Computed values

crystal  symmetry  system  method  maximum dynamically screened moment of a d shell in the paramagnetic state [μB]  largest instantaneous d-shell magnetic moment [μB]  quasi-particle mass in units of the bare band mass
tetragonal RuCu3Al5  I-4m2  +2.4% uniaxial strain along [100], other dimensions held  PBEsol+DMFT  0.264  1.532  1.156
hexagonal NbCo2  P63/mmc  -  PBEsol+DMFT  0.329  1.754  1.417